Calculated properties

* TiSnPtSe6 (P3m1, no. 156), As dopant on a Se site (site 1 of 6), 1/24 substitution: DFT-PBE density of states within about 0.4 eV of the Fermi level 0.352 states/eV per atom